formula  case  method  remark  Bader charge of the attacked C [e]  Bader charge of the double bond's other C [e]  Bader charge of the molecule's N [e]  Bader charge of the transferred H [e]
hydrogenated amorphous carbon (a-C:H, 36 at.% H, C₉₆H₅₄ cell)  reaction C=C + NH3 → C(NH2)-CH of one molecule with one C=C bond, at one 1.36 Å bond picked for a low transition state, with the attacked C bonded to 3 C, and the double bond's other C to 3 C at angles of 117° and 124° to the bond, in the product  r2SCAN+rVV10  the glass is a bond-switching model  0.38  0.03  -1.16  0.02